When ScAu₂ intermetallic [I4/mmm] is calculated with DFT (r2SCAN), the total magnetic moment per atom is 0.00 μ_B/atom.

We ran DFT (r2SCAN) on Mg₃TeO₆ [R3̄] and found that its total magnetic moment per atom is 0.00 μ_B/atom.

When the iron palladium chloride Fe₂PdCl₈ [C2/m] is calculated with r²SCAN+U+rVV10, the cell volume per atom is 26.1 Å^3/atom.

When the manganese ruthenium fluoride MnRuF₅ [C2/c] is calculated with DFT (r2SCAN), the crystallographic density D_x is 4.38 g/cm^3, the energy above the convex hull of competing phases is 65 meV atom⁻¹ and the cohesive energy is 4.27 eV atom⁻¹.

When LaSnSbP [P4/nmm] is calculated with DFT (PBE), the formation energy is -0.71 eV atom⁻¹.

We ran r²SCAN+rVV10 on the silver gold indium selenide Ag₃Au₂InSe₄ [P2₁] and found that its theoretical bandgap energy is 0.87 eV.

We ran r²SCAN+U on the chromium uranium oxide CrUO₆ [C2/c] and found that its cell volume per atom is 17.6 Å^3/atom.

When the tantalum tungsten nickel selenide Ta₄W₄NiSe [P4/nmm] is calculated with r²SCAN+rVV10, the formation energy is -0.23 eV atom⁻¹.